Q: What does r2SCAN+rVV10 shifted to the HSE06 gap give for Ag1 Cl6 Cs3 Rb2 (C2/m, monoclinic)?
A: The long-wavelength refractive index is 1.63, the optical permittivity ε_opt is 2.65, the n at 589 nm is 1.65, the Δn (long-wavelength limit) is 0.007, the optical birefringence at 589 nm is 0.008 and the V-number is 46.

Task: estimate the r2SCAN+U+rVV10 shifted to the HSE06 gap result for C4H14N2O10Te2V2 (P-1, triclinic).
Answer: long-wavelength refractive index 1.93, optical permittivity ε_opt 3.71, n at 589 nm 1.98, Δn (long-wavelength limit) 0.171, optical birefringence at 589 nm 0.197 and V-number 23

Task: estimate the r2SCAN shifted to the HSE06 gap result for Al10 O16 Zn1 (R3m, rhombohedral).
Answer: long-wavelength refractive index 1.70, optical permittivity ε_opt 2.88, n at 589 nm 1.71, Δn (long-wavelength limit) 0.010, optical birefringence at 589 nm 0.010 and V-number 79

Task: estimate the r2SCAN shifted to the HSE06 gap result for K2 N4 Ti1 U1 (P2/m, monoclinic).
Answer: long-wavelength refractive index 2.64, optical permittivity ε_opt 6.95, n at 589 nm 2.94, Δn (long-wavelength limit) 0.709, optical birefringence at 589 nm 1.010 and direct absorption edge (α = 1 μm⁻¹) 2.46 eV

Q: What does r2SCAN+U shifted to the HSE06 gap give for Ce1 F6 Na1 Sr1 (P3, trigonal)?
A: The long-wavelength refractive index is 1.49, the optical permittivity ε_opt is 2.21, the n at 589 nm is 1.49, the Δn (long-wavelength limit) is 0.009, the optical birefringence at 589 nm is 0.010 and the V-number is 110.

Q: What does r2SCAN+rVV10 shifted to the HSE06 gap give for C15H18N2O (P-1, triclinic)?
A: The long-wavelength refractive index is 1.77, the optical permittivity ε_opt is 3.14, the n at 589 nm is 1.83, the Δn (long-wavelength limit) is 0.364, the optical birefringence at 589 nm is 0.431 and the V-number is 18.

Q: What does r2SCAN shifted to the HSE06 gap+SOC give for bismuth tantalate (C2/c, monoclinic)?
A: The long-wavelength refractive index is 2.23, the optical permittivity ε_opt is 4.99, the n at 589 nm is 2.34, the Δn (long-wavelength limit) is 0.356, the optical birefringence at 589 nm is 0.412 and the V-number is 15.

Q: What does r2SCAN shifted to the HSE06 gap give for Ca1 Cs1 N3 O6 (R3, rhombohedral)?
A: The long-wavelength refractive index is 1.63, the optical permittivity ε_opt is 2.64, the n at 589 nm is 1.65, the Δn (long-wavelength limit) is 0.021, the optical birefringence at 589 nm is 0.023 and the V-number is 38.